Calculated properties

## K4ThO4 (potassium thorium oxide) [C2/m, monoclinic], (010)-oriented surface, 7.5 Å thin film
DFT (r2SCAN) results
ionization potential: 2.73 eV

## Sr-Cu compound SrCu3, slab model of the (11-20) surface, ~10 Å thick, outermost Cu replaced by Ag
DFT (r2SCAN) results
electron work function: 3.38 eV

## SrY4Se5 (strontium yttrium selenide) [C2/m, monoclinic]
PET-OMat-S (machine-learned potential) results
softest optical mode frequency at q = 0 (negative if unstable): 75.34 cm^-1

## BaCo2Si2 (barium cobalt silicide), slab model of the (101) surface, approximately 11 Å thick, indexed in the ordered unit cell, with Pb on the outermost Si sites
DFT (r2SCAN) results
electron work function: 4.17 eV